DFT-PBE run on GeZr2O6 [C2], +1.5% uniaxial deformation along [001] finished: conduction-band effective mass = 0.72 m_0
GLLB-SC run on Sc2YInO6 [R3] finished: conduction-band effective mass = 0.56 m_0
DFT (r2SCAN) run on HfSnSi2O8 [I-4m2] finished: conduction-band effective mass = 0.44 m_0
DFT (LDA) run on HfGeO4 [Cmmm] finished: conduction-band effective mass = 0.32 m_0
DFT-PBE run on InAl3P2As2 [Pm], (001) plane strained biaxially by +2.4%, remaining dimensions unchanged finished: conduction-band effective mass = 0.11 m_0
DFT (LDA) run on SiS2-type BeCl2 finished: conduction-band effective mass = 0.57 m_0
PBE+U run on HfSiO4 [C2], lattice fixed to that of TiSiO4 finished: conduction-band effective mass = 0.66 m_0
rev-vdW-DF2 run on SnGe5N8 [R-3m] finished: conduction-band effective mass = 0.13 m_0
PBE+D3(BJ) run on Mg2ZnCl6 [C2/m] finished: conduction-band effective mass = 0.54 m_0
DFT-PBEsol run on TiSiN2O [Cc], under 8 GPa pressure finished: conduction-band effective mass = 2.05 m_0
PBEsol+D3(BJ) run on Mg2Zn3O5 [Cm], [010]–[001] shear strain: +3% finished: conduction-band effective mass = 0.24 m_0
DFT-PBE run on BaAg2HfTe4 [Cmm2], under 4 GPa pressure finished: conduction-band effective mass = 0.32 m_0
DFT-PBEsol run on YAl3O6 [R3], +2.4% uniaxial strain along [0001] finished: conduction-band effective mass = 0.41 m_0
DFT-PBE run on Pb6S3SeTe2 [C2/m], biaxially strained by -1% in the (100) plane finished: conduction-band effective mass = 0.14 m_0
DFT-PBEsol run on HfTiO4 [Pmc21], -0.75% biaxial strain in the (100) plane finished: conduction-band effective mass = 1.54 m_0
DFT-PBEsol run on HfSn2SiO8 [Pmmm], biaxially strained by +1% in the (001) plane finished: conduction-band effective mass = 0.27 m_0
DFT-PBE run on SiSbAsO7 [P63], biaxially strained by +1.6% in the (11-20) plane finished: conduction-band effective mass = 0.50 m_0
vdW-DF-cx run on WMoO6 [P4/n], -0.75% uniaxial deformation along [100] (remark: doubtful: the result may have an error that comes from the set-up or the analysis) finished: conduction-band effective mass = 0.25 m_0
DFT (LDA) run on ZnSc2SiO6 [I4/m] finished: conduction-band effective mass = 1.33 m_0
DFT-PBE run on Ta2O5 [Pmmn], (010) plane strained biaxially by -1.5%, remaining dimensions unchanged finished: conduction-band effective mass = 0.42 m_0
rev-vdW-DF2 run on Ge2In2O5 [P-3m1], lattice fixed to that of Ge2Ga2O5 (remark: doubtful) finished: conduction-band effective mass = 0.20 m_0
DFT-PBEsol run on defect chalcopyrite HgAl2Te4 (remark: doubtful) finished: conduction-band effective mass = 0.28 m_0
DFT-PBEsol run on baddeleyite (ZrO2), -1% uniaxial deformation along [001] finished: conduction-band effective mass = 1.36 m_0
DFT (r2SCAN) run on KAgBr2 [P-3m1] finished: conduction-band effective mass = 0.32 m_0
mBJ run on Pb3As2O8 [C2] (remark: doubtful) finished: conduction-band effective mass = 1.36 m_0
r2SCAN+D3(BJ) run on Sc2InN3 [P-3m1] finished: conduction-band effective mass = 0.57 m_0
DFT-PBE run on HfSnS3Se [P3m1], -1.2% uniaxial deformation along [1-100] (remark: doubtful) finished: conduction-band effective mass = 0.44 m_0
DFT-PBEsol run on ilmenite CdSnO3 [R-3] finished: conduction-band effective mass = 0.16 m_0
DFT-PBE run on ScIn2GaN4 [P3m1], biaxially strained by -1.2% in the (0001) plane finished: conduction-band effective mass = 0.15 m_0
DFT-PBEsol run on GeSi2N4 [R3m], under 8 GPa pressure finished: conduction-band effective mass = 0.37 m_0
DFT (r2SCAN) run on Tl6SiGeF14 [Cmmm], -1.2% biaxial strain in the (100) plane finished: conduction-band effective mass = 0.48 m_0
DFT-PBEsol run on NaGeNO [Pca21], [001]–[010] shear strain: +3% finished: conduction-band effective mass = 0.33 m_0